DFT results

DFT (HSE06) gives orthorhombic VO (space group Pmmn) an E_g (HSE06 starting point for G₀W₀) of 3.16 eV.
r2SCAN meta-GGA predicts that orthorhombic Ir5Ba2B4 (space group Fmmm) has an E_form of -0.54 eV per atom.
r2SCAN meta-GGA gives half-Heusler NiScSb a shear modulus μ of 74 GPa and a tensile modulus of 183 GPa.
r2SCAN meta-GGA predicts that tetragonal Al2Mg (space group I41/amd) has an E_form of 0.02 eV per atom.